Calculated properties

1. cubic intermetallic Ti2CrIr (Fm-3m, #225): MACE-MPA-0 (machine-learned potential) volume 14.2 Å³ per atom
2. rhombohedral indium chromium oxide InCrO3(0001) surface (R-3, #148), 9.4-Å-thick slab: HSE06 γ_surf 1.13 J/m^2
3. tetragonal intermetallic YGa6 (P4/nbm, #125): LDA (remark: doubtful: it includes the strain energy of another functional's geometry) formation energy -0.37 eV per atom
4. cubic francium palladium bromide Fr2PdBr6 (Fm-3m, #225): HSE06 volume 37.9 Å³ per atom
5. ZrVS4 (Pc), (010) surface, 18.1 Å film: r2SCAN net magnetization 0.17 μ_B/atom
6. Rh2Pt (P-3m1), neutral Pt vacancy, 27-atom cell, Pt-rich: r2SCAN+rVV10 (remark: doubtful: it includes the strain energy of another functional's geometry) E_f 1.43 eV
7. hexagonal intermetallic Ag3Sn(0001) surface (P63/mmc, #194), 4.7-Å-thick slab: PET-MAD-S 1.6 (machine-learned potential) γ_surf 0.68 J/m^2
8. Y8PtSe3S4 (R-3m), neutral B interstitial, 32-atom cell, from the pure elements: PET-MAD-S 1.6 (machine-learned potential) E_f 2.32 eV